DFT results

| crystal | symmetry | system | theory | walk-off angle ρ for the best phase-matched direction at 800 nm [degrees] | 800 nm birefringence | shortest phase-matched second-harmonic wavelength [nm] |
|---|---|---|---|---|---|---|
| Rb2(IO3)(NO3) | Cm | wavelength: 800 | crystal optics for second-harmonic generation (r2SCAN+rVV10's bands, shifted to HSE06's gap) | 3.5 | 0.158 | 313 |